First-principles data

* H_i near the interface of Al0.5Ga0.5N grown pseudomorphically on GaN(0001), 0.1 Å into the Al0.5Ga0.5N from interface 2, the N face, (000-1), of GaN against Al0.5Ga0.5N, bonded to 1 Ga + 1 N at charge +1, bonded to 2 Al + 1 Ga at charge -1: HSE06 (remark: one site in one model) total spin magnetic moment (q = -1) 0.00 μB, nearest-neighbor distance of the H atom, to Al, charge state -1 1.771 Å, IAO partial charge on H (charge state -1) -0.29 e